Simulation summary

crystal & case & theory & remark & result \\
\hline
rutile TiO2 with 1 In for Ti and 1 F for O in 8 formula units & lowest arrangement found, stress-free, space group Cm, the ideal rutile cell's axes a ≤ b & r2SCAN+rVV10 & not checked against measurements; undoped rutile TiO2 comes out much too soft; includes local shifts around the defects & average polar displacement of Ti along a 0.008 Å; average Ti polar off-centering along b 0.008 Å; mean Ti polar displacement ⟨u_c⟩ 0.009 Å; ionic polarisation using formal charges 2.8 μC/cm2 \\
a (100) superlattice of rutile TiO2 and ZrO2 & 5 and 1 cation planes in turn, stress-free, space group P2, the ideal rutile cell's axes & DFT-LDA & not checked against measurements; the rutile cell can't hold a distortion that may lower it; functionals disagree on how polar it is; its symmetry isn't settled; undoped rutile TiO2 comes out much too soft & average polar displacement of Ti along a 0.000 Å; average Ti polar off-centering along b 0.000 Å; mean Ti polar displacement ⟨u_c⟩ 0.017 Å \\
TiO2 (anatase, 8 f.u. cell, 3 Ge in place of Ti) & single stress-free SQS cell, P2, axes as in undistorted anatase, a ≤ b & r2SCAN+rVV10 & not checked against measurements; includes local shifts around the defects & average polar displacement of Ti along a 0.003 Å; average Ti polar off-centering along b 0.003 Å; mean Ti polar displacement ⟨u_c⟩ 0.000 Å; ionic polarisation using formal charges 0.2 μC/cm2 \\
(In + Mo)-doped rutile TiO2 (8-f.u. cell, Ti sites substituted with 2 In and 1 Mo) & lowest-energy atomic arrangement found, Imm2 after optimization at zero stress, referred to ideal rutile axes a ≤ b & DFT-LDA & not checked against measurements; undoped rutile TiO2 comes out much too soft; includes local shifts around the defects & average polar displacement of Ti along a 0.047 Å; average Ti polar off-centering along b 0.047 Å; mean Ti polar displacement ⟨u_c⟩ 0.000 Å \\